DFT-HSE06 predicts that TaRuCuPt (Pmmm, #47) (remark: doubtful: it includes the strain energy of another functional's geometry) has a formation energy of -0.5 eV per atom. DFT-PBEsol gives Cs₂TaSBr₅ (I4mm, #107) a volume of 33 Å³ per atom. evGW0@PBEsol predicts that InAl₃P₄ (Amm2, #38) has a calculated smallest direct gap of 2.146 eV. DFT (LDA) gives MgCd₂HgSTe₃ (Pm, #6) a calculated band gap of 0.0 eV. WC gives Co3Ni (P-6m2) a density of states within about 0.2 eV of the Fermi level of 0.977 states/eV per atom, a mean Fermi velocity of 3.014 10⁵ m/s, a spin polarisation near the Fermi level of -67.78 %, a largest spin moment on one atom of 1.667 μB, a magnetocrystalline anisotropy (positive for an easy axis) of 0.011 meV/atom and a magnetocrystalline anisotropy per volume (positive for an easy axis) of 0.166 MJ/m³. vdW-DF-C09 gives Ti₃Se₅ (C2/c, #15) (uniaxial [010] strain of +3.6%) a calculated band gap of 0.0 eV. PET-OMat-S (machine-learned potential) gives In₄Ga₃N₂As₅ (R3m, #160) a lowest optical phonon at the zone centre (negative if imaginary) of 25.77 cm⁻¹. DFT-PBEsol gives Na4Si3Ge (Pmm2) (-1% biaxial strain in the (010) plane) a density of states within about 0.2 eV of the Fermi level of 0.260 states/eV per atom, an energy relative to the unstrained cell of 1.228 meV/atom and a mean in-plane stress, positive in tension of -0.869 GPa.